First-principles data

Within r²SCAN, an O atom (bonded to 1 Ga and 3 Zn; 3.26 Å from the defect) at interstitial H (charge -1; as H on metal; nearest metals Zn at 1.6 Å, Ga at 2.9 Å, Zn at 3.0 Å, Zn at 3.2 Å and Ga at 3.4 Å) in amorphous oxide of Ga and Zn in the atomic ratio 1:2 (remark: not checked against measurements; a learned potential made the glass; usually not the lowest form at this charge; without the cell's charged background, about 0.2 eV higher per unit of positive charge; with the core hole its sign may differ) is found to have an initial-state oxygen 1s core-electron binding energy minus its mean value in the film without defects of 0.05 eV and an initial-state oxygen 1s core-electron binding energy minus that of the same atom without the defect of -0.14 eV. Rh(PF3)* → Rh* + PF3* on the Rh(100) surface was studied in RPBE//rev-vdW-DF2 (remark: a ligand is bound by another atom than usual; the saddle is mainly another motion than the bond's breaking), where its energy barrier for the surface reaction from the adsorbed initial state equals 0.02 eV. Within HSE06 on r2SCAN geometries, a Zn atom (bonded to 4 O; to 3 O without the defect; 2.52 Å from the defect) at interstitial H (charge +1; as a hydroxyl; nearest metals Zn at 2.3 Å, Zn at 2.5 Å, Ga at 2.7 Å, Ga at 3.0 Å and In at 3.0 Å) in amorphous InGaZnO4 (cooled at 270 K/ps) (remark: such values missed their lab check; a learned potential made the glass) is found to have a C_Q (e²qQ/h) of ⁶⁷Zn of 17.9 MHz. The F(i)–Cd(Ga) pair in GaN (charge -1, spin 1/2, about C1 symmetry, nucleus: Ga with 4 N at 1.94 to 1.96 Å, 1.96 Å from the atom with the most spin) was studied in r2SCAN on HSE06 geometries, where its CQ(⁶⁹Ga) equals 15.7 MHz and its local spin population from Voronoi analysis equals -0.007 electrons.